DFT results

1. HfF4(100) with one added HfF4 unit, added Hf atom (originally bonded to 6 F) carrying 2 NH3, 1.52 nm² surface cell: r²SCAN+rVV10 Bader charge q of the hafnium atom 2.85 e, Q_Bader(ligands, total) 0.27 e, outward shift of the Hf atom 0.01 angstrom, shortest Hf–surface bond length 2.00 angstrom, no. of Hf-surface bonds left 4